Calculated properties

With PBEsol, we obtain for rhombohedral Ag2Cu2In (space group #166) a softest optical mode frequency at q = 0 (negative if unstable) of 43.71 1/cm.
With MACE-MPA-0 (machine-learned potential), we obtain for a neutral Pd antisite on the vanadium site (Pd_V) in tetragonal MgV2Pd9 (space group #123) (48-atom cell, from the pure elements) a formation energy E_f of 0.81 eV.
With rVV10, we obtain for a (001)-oriented surface of triclinic LiCdBO3 (lithium cadmium borate) (space group #2) (16.5 Å film) a VBM depth below vacuum of 6.07 eV.
Calculations on Ga substituting for Zn (Ga_Zn) (site 5 of 5) in trigonal ordered Mg0.375Zn0.625S0.625Te0.375 (space group #156) (1 in 15) with HSE06 (remark: doubtful: the cell isn't fully relaxed) yield a substitution energy of 1.38 eV.
With r²SCAN+rVV10, we obtain for tetragonal Ta4IrCo (space group #124) a N(E) within ~0.4 eV of EF of 0.809 states/eV per atom.
Calculations on monoclinic Ga2Te3Se2 (space group #12) with LDA yield a theoretical band-gap energy of 0.30 eV.
Calculations on Na2AgPO4 (space group I-42m) with PBEsol yield an elastic constant C13 of 50.02 GPa, an elastic constant C33 of 86.39 GPa, an elastic constant C44 of 24.17 GPa, a polycrystalline Poisson's ratio ν (Hill average) of 0.355, a polycrystalline P-wave velocity of 5.011 km s⁻¹ and a polycrystalline shear wave velocity of 2.373 km s⁻¹.
With r2SCAN, we obtain for Mo substituting for Pd (Mo_Pd) in tetragonal PdNiGe (space group #129) (25% Mo) a lattice parameter a of 3.628 Å, a c of 6.191 Å, a ⟨dNN⟩ (dopant site, 13-fold coordination) of 2.838 Å and a relative change in volume per atom of 0.676 %.
Calculations on Zn substituting for Al (next to 4 Sb) in In4Al3As2Sb5 (space group Cm) (1 in 9) with MACE-MPA-0 (machine-learned potential) yield a substitution energy of 0.19 eV.
With vdW-DF-cx, we obtain for rutile (titania) a theoretical largest gap near EF of 1.825 eV and a theoretical HOMO-LUMO energy gap ΔEHL of 1.825 eV. Experimentally, it has a band gap of 3.0 eV (rutile, bulk).
Calculations on Sr substituting for Rb (Sr_Rb) in tetragonal ordered Rb0.5K0.5CaSb (space group #99) (1 in 4) with BLYP yield a theoretical largest gap near EF of 1.195 eV and a theoretical HOMO-LUMO energy gap ΔEHL of 0.000 eV.
Calculations on Pb substituting for Fe (Pb_Fe) (4-fold site) in magnetite (ferrosoferric oxide) (space group #227) (16.7% Pb) with OFR2 yield a N(E) within ~0.4 eV of EF of 0.618 states/eV per atom, a spin polarization near the Fermi level of -73.45 %, a total magnetization of the cell of 22.35 Bohr magnetons and a largest on-site spin moment of 3.867 Bohr magnetons.